DFT results

[Si(C3H2O4)2(OH)2]2− in water, octahedral, singlet, ligand bound by 4 carboxyl O; ligand, in any protonation state: malonate | ωB97M-V/SMD//B3LYP-D4 with no outer waters | lowest Wiberg bond index (WBI) among the Si–carboxyl O bonds 0.45 | highest Si–O(carboxyl) Wiberg bond order 0.47 | Wiberg index for the silicon–hydroxide bond 0.61